DFT results

Calculations on alpha-AuSe with r2SCAN+rVV10 yield an interband part of Im ε(ω) at a photon energy of 3 eV of 8.2 and an interband part of Im ε(ω) at a photon energy of 5 eV of 9.6.

Calculations on Ba<sub>3</sub>AgAs<sub>4</sub> (#71) with r2SCAN+rVV10 yield an interband part of Im ε(ω) at a photon energy of 0.5 eV of 5.8, an interband part of Im ε(ω) at a photon energy of 0.75 eV of 4.6, an interband part of Im ε(ω) at a photon energy of 1 eV of 4.6, an interband part of Im ε(ω) at a photon energy of 1.25 eV of 6.4, an interband part of Im ε(ω) at a photon energy of 1.5 eV of 6.9 and an interband part of Im ε(ω) at a photon energy of 2 eV of 9.2.

Calculations on Sr5Ga9 (R-3m) with r²SCAN yield an interband part of Im ε(ω) at a photon energy of 0.5 eV of 40, an interband part of Im ε(ω) at a photon energy of 0.75 eV of 48, an interband part of Im ε(ω) at a photon energy of 1 eV of 41, an interband part of Im ε(ω) at a photon energy of 1.25 eV of 36, an interband part of Im ε(ω) at a photon energy of 1.5 eV of 28 and an interband part of Im ε(ω) at a photon energy of 2 eV of 23.

Calculations on Ba2RhPd3Sb4 (P-4m2) with r²SCAN yield an interband part of Im ε(ω) at a photon energy of 3 eV of 7.5 and an interband part of Im ε(ω) at a photon energy of 5 eV of 8.0.